Sc2PtZn (Fm-3m, No. 225) / r²SCAN / bulk modulus: 117 GPa
SrYCuTe3 (P21/m) / r²SCAN+rVV10 / electron density of states mass: 0.82 m_e / effective density of conduction states at 300 K: 1.8e+19 per cm³ / distance to the next conduction band: 0.47 eV / hole mass: 0.74 m_e / hole density of states mass: 1.9 m_e / effective density of valence states at 300 K: 6.6e+19 per cm³
BaEu2Mn2O7 (Cmcm, No. 63) / r²SCAN+U / magnetic moment: 1.7 μB per atom
Sr3Co2IrO9 (C2, No. 5) / r²SCAN+U / mean Bader charge (Sr): 1.65 e / mean Bader charge (Co): 1.73 e / mean Bader charge (Ir): 2.24 e / mean Bader charge (O): -1.18 e